initially clean Si(100)-p(2×2) (asymmetric dimers) with 1.7 HBr/nm² added, recoil ejection of H from the surface, primary knock-on atom H, 0.64 Å deeper than the outermost atom, 1 H–Si bond to the slab, directed along the normal toward vacuum, 1.18 nm² cell, 0 K; r2SCAN molecular dynamics (remark: not checked against measurements); outward kinetic energy left to the H once it has escaped (estimated after a recoil of 3.7 eV) 0.09 eV; outward kinetic energy left to the H once it has escaped (estimated after a recoil of 5.201 eV) 1.64 eV